compound, symmetry, system, method, remark, result, expt.
hexagonal YbGa2, P63/mmc, -, DFT-r2SCAN, -, average on-site force constant of Yb 95 N/m; average on-site force constant of Ga 97 N/m, -
PbSnS3, Pnma, -, HSE06 + SOC, -, "thermopower S (undoped, a direction, 900 K) 552 μV/K; thermoelectric power of the undoped crystal parallel to the b axis at 900 K -199 μV/K; Seebeck coefficient Sc of the undoped material at 900 K -715 μV/K", -
BaB2O4, R3c, -, DFT-r2SCAN, -, Psp 3.1 μC cm⁻²; upper bound on the polarization switching barrier 22.8 meV per atom; upper bound on the polar well depth 12.4 meV per atom; upper bound on the ideal switching field 358 MV/cm; excess energy of the non-polar reference phase over the polar crystal 12.4 meV per atom, -
monoclinic SrCa2SnSe4, P2/m, -, r2SCAN+rVV10, -, Sr-projected mean phonon frequency 122 cm-1; Ca-projected mean phonon frequency 171 cm-1; Sn-projected mean phonon frequency 74 cm-1; Se-projected mean phonon frequency 119 cm-1, -
chalcopyrite InAlAs2, I-42d, -, r2SCAN+rVV10, -, percent a-axis strain at 1% volumetric strain 0.34; Δc/c (%) per 1% ΔV/V 0.33, -
Ba2ZnN2, I4/mmm, -, DFT-r2SCAN, -, electron Fröhlich parameter αe 2.37; electron polaron binding energy 90 meV; polaron effective mass m*p (electron) 1.2 mₑ; effective longitudinal optical phonon frequency 37 meV, -
half-Heusler TaRhSn, -, T/K = 300, DFT-r2SCAN, -, phonon frequency at 50% of cumulative κ_lat (grain size 100 nm) 93 cm-1; phonon frequency at 90% of cumulative κ_lat (grain size 100 nm) 161 cm-1, -
tetragonal ordered Hf0.5Ti0.5N, P4/mmm, -, DFT-r2SCAN, -, ω_max 647 cm-1; arithmetic mean of the phonon frequencies 343 cm-1; Debye temperature from the mean lattice vibrational frequency 658 K; width of the widest forbidden frequency range between phonon bands 130 cm-1; ZPVE 63.8 meV per atom; specific heat at constant volume at 298 K 0.305 kJ/(kg K), -
orthorhombic Bi3GaS6, Cmc21, -, r2SCAN+rVV10, without LO-TO splitting, top zone-centre optical mode 360 cm-1, -
ZnBe2Se3, Cc, at 600 K, DFT-r2SCAN, -, phonon frequency at 50% of cumulative κ_lat (grain size 100 nm) 68 cm-1; phonon frequency at 90% of cumulative κ_lat (grain size 100 nm) 169 cm-1, -
CdIn2Se4, I-42m, electrons, HSE06 + SOC, -, thermoelectric power (TEP) at room temperature with doping of 1e+18 per cubic centimetre -250 μV/K; thermoelectric power (TEP) at room temperature with doping of 1e+19 per cubic centimetre -92 μV/K; thermoelectric power (TEP) at room temperature with doping of 1e+20 per cubic centimetre -25 μV/K, -
rhombohedral IrTe6Cl3, R-3c, T/K = 300, r2SCAN+rVV10, -, phononic part of the thermal conductivity 1.5 W/(m K); isotopically pure lattice thermal conductivity 1.5 W/(m K); lattice thermal conductivity κL for 100 nm grains 1.2 W/(m K); thermal diffusivity of the lattice 1.1 mm²/s; volumetric heat capacity at constant volume 1.37 MJ/(m³ K); anharmonic phonon line width in % of frequency (heat-capacity-weighted average) 2.7, -
orthorhombic HfFe2Si2, Pbcm, -, DFT-r2SCAN, -, "Si a-axis RMS displacement at 298 K 0.065 Å; root-mean-square displacement of silicon atoms along b at 298 K 0.064 Å; root mean square atomic displacement (Si, ∥ c, 298 K) 0.070 Å", -
Be2C, Fm-3m, -, DFT-HSE06, -, high-frequency dielectric constant 6.50; RI 2.55; double refraction 0.000; reflectance R (hν < Eg) 0.190; electronic contribution to the polarizability 3.12 Å³ per formula unit, refractive index = 2.635
BaSnOTe, Pnma, at 300 K, r2SCAN+rVV10, -, "lattice thermal conductivity along the a axis within a single 100 nm grain 0.65 W/(m K); single-grain lattice thermal conductivity κl (b axis, 100 nm grain) 1.1 W/(m K); lattice contribution to the thermal conductivity along c within one grain of size 100 nm 0.85 W/(m K)", -
tetragonal Sr2CuGaO3S, P4/nmm, -, DFT-r2SCAN, -, electron Fröhlich parameter αe 1.32; electron polaron binding energy 66 meV; polaron effective mass m*p (electron) 0.39 mₑ; effective longitudinal optical phonon frequency 49 meV, -